K<sub>2</sub>RbScI<sub>6</sub> (space group R3, #146), lattice parameters set to K<sub>2</sub>RbYI<sub>6</sub> values by r²SCAN0 → calculated E<sub>g</sub> 4.8 eV